Computed values

[GGA-PBEsol] Ta₂VC₃ (space group Immm) (remark: without LO-TO splitting): highest optical phonon frequency at Γ = 708 1/cm
[r²SCAN] TiNbRu₂, (110)-oriented slab, around 9 angstroms thick, outermost ruthenium swapped out for iridium: work function Φ = 4.32 eV
[LDA] ordered Cd₀.₅Zn₀.₅Te (space group R3m), Sb_Zn defect, 1/7 substitution (remark: doubtful: it includes the strain energy of another functional's geometry): substitutional energy = 2.32 eV
[HSE06@PBE] Na₂ZnSnO₄ (space group C2/m): theoretical direct gap Eg,dir = 3.538 eV
[GGA-PBE] MgZn4O5 (space group R3m), neutral Zn vacancy (site 1 of 4), 30-atom cell: net magnetic moment of the simulation cell (spin only) = 1.901 Bohr magnetons, maximum atom-resolved spin moment = 0.322 Bohr magnetons
[LDA] YScO3 (space group R32), Cl substituting for O (site 1 of 2), 1 in 18 (remark: doubtful: it includes the strain energy of another functional's geometry): substitutional energy = 4.18 eV
[GGA-PBEsol] InGaO3, (100) film, about 13 Å thick (on the ordered crystal's own axes), with Sc for the outermost In: electron affinity = 4.07 eV
[r²SCAN] HfNb3N4 (space group Imm2), (100) surface, 7.5 Å film: DOS within ~0.2 eV of EF = 0.518 states/eV per atom
[GGA-PBEsol] perovskite KMgF3 (space group Pm-3m), neutral Mg vacancy, 40-atom cell: net magnetic moment of the simulation cell (spin only) = 2 Bohr magnetons, maximum atom-resolved spin moment = 0.199 Bohr magnetons
[LDA] ZnWO4 (space group P2/c), N substituting for O (2-fold site), 1 in 16: net magnetic moment of the simulation cell (spin only) = 1 Bohr magnetons, maximum atom-resolved spin moment = 0.583 Bohr magnetons
[GGA-PBEsol] ordered Mg₀.₅Cd₀.₅S (112̄0) (space group P3m1), 8.1 Å thick (remark: doubtful: it includes the strain energy of another functional's geometry): surface energy = 0.49 J/m2
[revPBE] w-BN (space group P63mc), (10-10) surface, 4.4 Å film: electron affinity = 1.10 eV; vs expt.: BN (cubic, F-43m): electron affinity = -0.3 eV